Computed values

With DD-PBE0 on HSE06 geometries, we obtain for Hf-site Ba paired with an O vacancy defect in monoclinic HfO$_2$ (charge -1, spin 1/2, on the O site with 3 Hf at a mean 2.08 Å, about C1 symmetry, nucleus: O with 3 Hf at 2.06 to 2.17 Å, 3.71 Å from the atom with the most spin) an a$_{iso}$(¹⁷O) of -7.67 MHz, a ¹⁷O dipolar hyperfine coupling T (A∥ = a$_{iso}$ + 2T) of -1.29 MHz, a nuclear quadrupole coupling constant of ¹⁷O of 1.75 MHz and a Voronoi atomic spin population ρ of 0.035 electrons.